First-principles data

compound & system & method & remark & result \\
\hline
Si(110) covered with hydrogen except at the reacting site & band of the bend of SiH bonded to Ge and two Si (mixed with the bend of SiH bonded to three Si; 3 modes per cell) at the reacting site before the step SiH2Cl2(g) → SiHCl2* + H* (at two bonded surface atoms (bare Ge and bare Ge)), 1.3 nm² per periodic cell & GGA-PBEsol & not checked against measurements; rough, from few k-points & infrared band strength per cell, summed over the two in-plane axes 830 km/mol \\
amorphous SiO2 with 4.1 OH per nm² & band of the twist of CH2 bonded to C and Si (mixed with the rock of CH3 bonded to C; the lower in wavenumber of 2 such; one mode per cell) at the reacting site after the step O-H* + Si(nPr)Cl3 → O-Si(nPr)Cl2* + HCl, 1.5 nm² cell & rev-vdW-DF2 & not checked against measurements; one small patch, and a learned potential made the glass; the product may have lower forms & IR band intensity per simulation cell (electric field along the surface normal) 7.9 km/mol \\